DFT results

barium indium oxide (Ba<sub>2</sub>In<sub>2</sub>O<sub>5</sub>) (C2/m) was studied in DFT (PBEsol), where its static dielectric constant equals 16.